- Cu2Ti3Nb2O12 (C2): HSE06 (remark: without LO-TO splitting) ω_max(Γ) 939 cm⁻¹